Computed values

Within optB88-vdW, Ca2Au2AsSb (P3m1, no. 156) is found to have a heat of formation of -0.8 eV/atom.
Within r²SCAN, PbSi2CGe2 (Imm2, no. 44) is found to have a frequency of the lowest Γ-point optical mode (negative values denote imaginary frequencies) of 47.94 1/cm.